With DFT-r2SCAN, we obtain for the (201) surface of NaRuO2 (C2/m) a surface energy σ of 1.22 J m-2. With r2SCAN+rVV10, we obtain for the rhombohedral Sc2Te2Se(0001) surface (R-3m, No. 166) a surface energy σ of 0.16 J m-2. Calculations on the hexagonal ErHgSn(10-12) surface (P6_3/mmc, No. 194) with DFT-r2SCAN yield a surface energy σ of 0.96 J m-2. With DFT-r2SCAN, we obtain for the cubic Sc3AlO(211) surface (Pm-3m, No. 221) a surface energy σ of 1.56 J m-2. Calculations on the (10-11) surface of Ba3Ti3O6(BO3)2 (P-62m) with DFT-r2SCAN yield a surface energy σ of 0.93 J m-2. With DFT-r2SCAN, we obtain for the LT-TiPtGe(331) surface (remark: may be polar) a surface energy σ of 2.09 J m-2. Calculations on the tetragonal Zn2GeSiAs4(121) surface (I-4, No. 82) with DFT-r2SCAN yield a surface energy σ of 0.81 J m-2. Calculations on the orthorhombic TaMo3(121) surface (Immm, No. 71) with DFT-r2SCAN yield a surface energy σ of 3.35 J m-2. With DFT-r2SCAN, we obtain for the cubic Zr4Pt2N(100) surface (Fd-3m, No. 227) a surface energy σ of 2.07 J m-2. With DFT-r2SCAN, we obtain for the tetragonal OsBeGe(110) surface (I4mm, No. 107) a surface energy σ of 1.99 J m-2. With DFT-r2SCAN, we obtain for the half-Heusler YNiBi(100) surface (spin-restricted) a surface energy σ of 1.19 J m-2. With r2SCAN+rVV10, we obtain for the (0001) surface of Pb2Bi2Te3Se2 (P-3m1) a surface energy σ of 0.15 J m-2.